In$_{5}$AlAs$_{2}$P$_{4}$ (P1, triclinic) by PET-OMAD-S (machine-learned potential) → shear modulus (Hill average) 29.26 GPa, Young's modulus (Hill average) 76.01 GPa, highest zone-centre vibration of the computed cell 397.6 cm⁻¹, energy of mixing from In5AlAs6 and In5AlP6 in the R3 structure 1.767 meV/atom, Poisson's ratio (Hill average) 0.299, Vickers hardness (empirical estimate) 4.419 GPa
Sr$_{2}$AuP (strontium gold phosphide) (R3m, rhombohedral) by DFT (r2SCAN) → shear modulus (Hill average) 16.82 GPa, Young's modulus (Hill average) 43.10 GPa, elastic constant C11 60.33 GPa, elastic constant C12 23.81 GPa, elastic constant C13 19.17 GPa, elastic constant C33 52.41 GPa
intermetallic Ca$_{4}$Zn$_{3}$Cu$_{3}$Al$_{2}$ (Pm, monoclinic) by PET-MAD-S 1.6 (machine-learned potential) → shear modulus (Hill average) 33.65 GPa, Young's modulus (Hill average) 84.15 GPa, highest zone-centre vibration of the computed cell 258.7 cm⁻¹, energy of mixing from Ca2Zn3Al and Ca2Cu3Al in the P63/mmc structure -3.311 meV/atom, Poisson's ratio (Hill average) 0.250, longitudinal speed of sound in a polycrystal 4.794 km/s
MoPd2Au2 (P-3m1) by EAM (force field) → shear modulus (Hill average) 31.53 GPa, Young's modulus (Hill average) 88.50 GPa, elastic constant C11 197.7 GPa, elastic constant C12 134.7 GPa, elastic constant C13 117.9 GPa, elastic constant C33 237.8 GPa
intermetallic Pd$_{5}$Ag$_{2}$ (C2/c, monoclinic) by PET-OMat-S (machine-learned potential) → shear modulus (Hill average) 40.53 GPa, Young's modulus (Hill average) 110.8 GPa, Poisson's ratio (Hill average) 0.367, longitudinal speed of sound in a polycrystal 4.166 km/s, transverse speed of sound in a polycrystal 1.912 km/s, elastic Debye temperature 254.6 K
GaAlNAs (P222$_{1}$, orthorhombic) by PET-OMAD-S (machine-learned potential) → shear modulus (Hill average) 52.02 GPa, Young's modulus (Hill average) 134.0 GPa, Poisson's ratio (Hill average) 0.288, Vickers hardness (empirical estimate) 7.855 GPa, longitudinal speed of sound in a polycrystal 6.035 km/s, transverse speed of sound in a polycrystal 3.294 km/s
Al$_{3}$Ga$_{3}$S$_{6}$Te$_{2}$Se (Cm, monoclinic) by PET-OMat-S (machine-learned potential) → shear modulus (Hill average) 21.34 GPa, Young's modulus (Hill average) 51.68 GPa, highest zone-centre vibration of the computed cell 406.9 cm⁻¹, energy of mixing from AlGaS2Se and AlGaS2Te in the Cm structure 2.521 meV/atom, Poisson's ratio (Hill average) 0.211, longitudinal speed of sound in a polycrystal 4.016 km/s
Ga$_{5}$As$_{4}$Sb (I-4m2, tetragonal) by SevenNet-0 (machine-learned potential) → shear modulus (Hill average) 22.30 GPa, Young's modulus (Hill average) 58.60 GPa, elastic constant C11 85.91 GPa, elastic constant C12 30.62 GPa, elastic constant C13 40.69 GPa, elastic constant C33 75.92 GPa